DFT results

the gas-phase protolysis Mo((CH3)3CN)2Cl2 + CH3OH → Mo((CH3)3CN)2(CH3O)Cl + HCl / transition-state theory with Eckart tunneling on PW6B95-D3(BJ)//ωB97X-D3(BJ) (remark: the same calculation in ωB97M-V missed its lab check on rates) / log10 of the rate constant in cm³ molecule⁻¹ s⁻¹ (100 °C, high-pressure limit): -19.9 / log10 of the rate constant in cm³ molecule⁻¹ s⁻¹ (200 °C, high-pressure limit): -18.8 / log10 of the rate constant in cm³ molecule⁻¹ s⁻¹ (300 °C, high-pressure limit): -18.0 / log10 of the rate constant in cm³ molecule⁻¹ s⁻¹ (400 °C, high-pressure limit): -17.5
amorphous In2O3, In atom (bonded to 5 O at 2.05 to 2.17 Å), defect-free, quenched sample 6 / HSE06 on r2SCAN geometries (remark: such values missed their lab check, which had only other elements; a learned potential made the glass) / quadrupole coupling C_Q of ¹¹⁵In: -227 MHz
single Nb adatom at a close-packed step of fcc Co(100) / r2SCAN+rVV10 (remark: the adatom is metastable, as it's lower once it enters or rearranges the surface) / energy at the step's foot relative to the terrace: -0.828 eV
β-Si$_{3}$N$_{4}$, C$_{Si}$-Hf$_{Si}$ associate, charge -1, spin 1/2, about Cs symmetry, nucleus: Si with 4 N at 1.73 to 1.78 Å, 2.89 Å from the atom with the most spin, mean of 2 alike / PBEsol on HSE06 geometries (remark: the isotropic part lacks core polarization) / isotropic ²⁹Si hyperfine coupling a: -50.8 MHz / axial ²⁹Si hyperfine coupling b (A∥ = a + 2b): -3.29 MHz
hydroxyl-terminated hexagonal La$_{2}$O$_{3}$(0001) with a surface OH density of 10.0 nm⁻², surface O atom (bonded to 2 La, and to Hf of the adsorbate; 0.2 Å below the adsorbate-free surface's top heavy atom) beside the adsorbed product of the step O-H* + Hf(NEtMe)4 → O-Hf(NEtMe)3* + HNEtMe, areal coverage of 0.83 per square nanometer / r2SCAN ΔSCF on r2SCAN+rVV10 geometries (remark: its lab check passed, but had no case like this; one of several forms of this termination; the surface is metastable, as it has a lower form; the product may have lower forms; a little less sure, as it converged slowly) / core-level O 1s binding energy (from the vacuum level of the adsorbate-free surface, calibrated to one measured line): 532.72 eV
alpha-quartz SiO$_{2}$(10$\bar{1}$0) carrying 7.6 vicinal silanols per square nanometre, those unreacted O-H bonds that were held in place (9 per cell) around the step O-H* + SiMe3(NMe2) → O-SiMe3* + HNMe2, A$_{cell}$ = 1.3 nm² / finite-field PBEsol (remark: not checked against measurements; each bond is taken as a local mode) / summed infrared intensity of their stretches (before the step, field normal to the surface): 22 km/mol
bare amorphous HfO2, ligand transfer O* + BF3 → O-BF2* + F*, which hands F to a top Hf atom (originally bonded to 5 O), 1.19 nm² cell / r2SCAN+rVV10 (remark: one patch of a glass that a learned potential made) / zero-point correction to the reaction energy (from the separated reactants to the product): 0.03 eV
NiCl$_{2}$ on δ-Ni$_{2}$Si(100) in the b < a < c setting, Ni-terminated, precovered with H (11.5 nm⁻²), lateral cell area: 1.05 nm² / r2SCAN+rVV10//rev-vdW-DF2 (remark: the same calculation in rev-vdW-DF2 missed its lab check on clean surfaces) / adsorption energy (negative if bound): -2.49 eV / change in adsorption energy from the clean surface (positive if weaker): 1.20 eV
Si(110) slab with H atoms on the remaining surface sites, band of the bend of SiH bonded to three Si (the lower in wavenumber of 2 such; 2 modes per cell) at the reacting site after the step Ge2H6(g) → GeH3* + GeH3* (at two bonded surface atoms (bare Si and bare Ge)), A$_{cell}$ = 1.3 nm² / r2SCAN+rVV10 (remark: the product may have lower forms) / harmonic wavenumber (intensity-weighted mean): 613 cm-1 / harmonic wavenumber with D in place of H: 462 cm-1
substitutional Zr at the Si site 2.6 Å below the Si-terminated (011) surface of MnP-type RhSi, cell edges b₀ < a₀ < c₀ / r2SCAN+rVV10 on rescaled rev-vdW-DF2 geometries (remark: the same calculation in rev-vdW-DF2 missed its lab check on pure metals) / substitution energy (Zr taken from solid Zr, Si returned to solid Si): 0.43 eV
F/AlN(0001) at θ = 0.75 F per surface Al, surface F atom (bonded to Al; level with the adsorbate-free surface's top heavy atom; one of 3 alike) beside intact adsorbed EtOH, areal coverage of 1.00 per square nanometer / PBEsol ΔSCF on r2SCAN+rVV10 geometries (remark: its lab check passed, but had no case like this; the slab has an unscreened polarization field; the slab's own field lowers the top's lines by roughly 0.55 eV against the substrate's; a bond of the surface opens) / core-level F 1s binding energy (from the vacuum level of the adsorbate-free surface, calibrated to one measured line): 690.54 eV
Ta$_{2}$N [P$\bar{3}$1m], bound He–vacancy pair, with the vacancy on the N site,, most stable of the nonequivalent N vacancy sites, He neighboring 3 Ta / r2SCAN meta-GGA / vibrational energy ħω of He in the fixed host (lowest of three modes): 43 meV / vibrational energy ħω of He in the fixed host (middle of three modes): 84 meV / vibrational energy ħω of He in the fixed host (highest of three modes): 84 meV
amorphous oxide with a metal composition of In:Ga:Zn = 2:1:1, O atom (neighbours Ga at 1.83 Å (which has 4 O), Zn at 1.94 Å (4 O), In at 2.11 Å (5 O); 3.02 Å from the defect) at an O vacancy (charge +2; the missing O was bonded to 1 In, 2 Ga and 1 Zn; nearest metals Ga at 2.1 Å, Ga at 2.3 Å, In at 2.7 Å, Ga at 3.0 Å and Zn at 3.0 Å) / LAK on r2SCAN geometries (remark: such values missed their lab check; a learned potential made the glass; includes a lasting rearrangement of the glass; the sign means little, as η is near 1) / quadrupole coupling C_Q of ¹⁷O: 3.69 MHz / field-gradient asymmetry η: 0.96
fivefold-coordinated site on GaF$_{3}$(01$\bar{1}$2), ligand transfer F* + SiCl(CH3)3 → Cl* + SiF(CH3)3, which hands Cl to a top Ga atom (originally bonded to 5 F), A = 2.01 nm² per surface cell / r2SCAN+rVV10 (remark: this method missed its lab check on barriers; a lower path may exist; a more strongly bound state lies off this path; the ligand ends on another atom) / overall barrier (largest rise from any state to a later one, desorption included): 0.95 eV
a shorted capacitor of wurtzite Ga0.67Sc0.33N (0001) between Mo(110) electrodes, 8 cation planes thick, ordered alloy with zigzag chains of the rarer cation, bcc Mo strained to fit the film, single domain / LDA on r2SCAN+rVV10 geometries (remark: the same calculation in HSE06 missed its lab check; the electrode is strained by up to 5.2%; an interface reacted) / electron barrier (interface that the polarization points away from): 1.14 eV / electron barrier (interface that the polarization points toward): 1.23 eV / hole barrier (interface that the polarization points away from): 1.94 eV / hole barrier (interface that the polarization points toward): 1.84 eV
W [Im$\bar{3}$m], ordered alloy with Nb substituting for 1 of 16 W atoms, neutral W$_{15}$Nb supercell, space group Pm-3m, uniaxial tension along [100], transverse stresses relaxed / RPBE / true tensile stress (at 15% tensile strain): 27.8 GPa / true tensile stress (at 17.5% tensile strain): 27.6 GPa / true tensile stress (at 20% tensile strain): 25.4 GPa
the reaction IrCp(CO)2* → IrCp(CO)* + CO* on Ir(111) precovered with 5.6 NH per nm², 1.61 nm² cell / harmonic transition-state theory on optB88-vdW//rev-vdW-DF2 (remark: the same calculation in rev-vdW-DF2 missed its lab check on clean surfaces' barriers; the layer rearranges into a lower form than its reference; the layer has a lower arrangement that the search missed; counts from the reactant's rearranged layer; the top may be too high, as its layer is in a higher form than the reactant's; the search may have missed a lower arrangement of the layer; may be too fast, as any rise to the separated fragments isn't counted) / log10 of the forward rate constant in s⁻¹ (200 °C): 6.1 / log10 of the forward rate constant in s⁻¹ (300 °C): 7.2 / log10 of the forward rate constant in s⁻¹ (400 °C): 8.0
Mg-Zr co-doped h-BN-like GaN (16.7% Mg, 16.7% Zr of cation sites), constrained to be planar, epitaxially strained to the (0001) plane of the wurtzite phase at +2% biaxial strain, single Ga$_{32}$Mg$_{8}$Zr$_{8}$N$_{48}$ SQS / r2SCAN+rVV10 (remark: not checked against measurements) / lattice constant a: 3.352 Å / lattice constant c: 4.748 Å
an extra Au atom in hydrogenated amorphous silicon nitride (SiN:H) with 20% H, charge 0, mean over cells' lowest sites / r2SCAN meta-GGA (remark: this method missed its lab check; the glass is a bond-switching model; the guest binds to a flaw of the glass in some cells) / distance from Au to its nearest atom: 2.09 Å
reaction HfCpCl3(g) + SiHCl3(g) + 5 H2(g) → HfSi(s) + 5/2 C2H4(g) + 6 HCl(g) / r2SCAN+rVV10//rev-vdW-DF2 (remark: this method missed its lab check, putting depositions too far uphill) / electronic reaction energy: 6.33 eV / reaction free energy with each gas at 1 bar (200 °C): 5.28 eV / reaction free energy with each gas at 1 bar (300 °C): 5.00 eV / reaction free energy with each gas at 1 bar (400 °C): 4.73 eV
the gas-phase ion-pair formation e⁻ + SbCl2(NEtMe) → SbCl(NEtMe)⁺ + Cl⁻ + e⁻ / ωB97M-V//ωB97X-D3(BJ) (remark: not checked against measurements) / thermochemical threshold energy at 0 K: 6.66 eV
a Ga vacancy near the interface of SiO2 on the polar faces of GaN, 3.3 Å into the GaN from interface 1, the Ga face, (0001), of GaN against SiO2 / TASK (remark: one site in one model; one charge is only metastable; the defect moves or rebonds away from this site; the same calculation in HSE06 missed its lab check) / transition level above valence band of GaN (+4/+3): -0.76 eV
gas-phase reaction WCl2(NMe2)4 → WCl2(NMe2)3 + NMe2 / a collision-limit estimate on ωB97M-V//PBE0-D3(BJ) (remark: not checked against measurements) / log10 of an upper bound on the high-pressure rate constant in s⁻¹ (200 °C): 2.1
gas-phase dissociative electron attachment e⁻ + V(NtBu)Cl3 → VCl3 + NtBu⁻ / PBE0-D3(BJ)//ωB97X-D3(BJ) (remark: not checked against measurements; the double hybrid and the other functionals disagree) / thermochemical threshold energy at 0 K: 3.42 eV